Calculated properties

[r2SCAN on r2SCAN+rVV10 geometries] isolated slab with 6 metal-atom layers built from bulk P42/nmc Hf0.5Zr0.5O2 in the (101) orientation, indexed on a 3.6 × 3.6 × 5.2 Å cell, Hf and Zr in alternate planes, bare, doped with 1 La for Hf and 1 interstitial H per 45 Å² cell, dopants in the outermost cation layer (remark: not checked against measurements): dissolution energy of hexagonal La2O3 together with H2O (displaced host cations form monoclinic HfO2) = -2.416 eV per La, doping-induced change in the vacuum level difference (dopant-side surface minus opposite surface) = -1.22 eV
[one-shot HSE06 on r2SCAN+rVV10 orbitals and geometries] a free-standing (100) film of 6 cation layers cut from polar orthorhombic (Pca21) HfO2, polar axis c, 1×2 cell, bare, doped with 2 La for Hf and 1 O vacancy per 51 Å² cell, dopants in the outermost cation layer (remark: not checked against measurements; the doped film is only metastable): La doping energy ΔE with uptake of La2O3 (hexagonal) and release of HfO2 (monoclinic) = -0.519 eV per La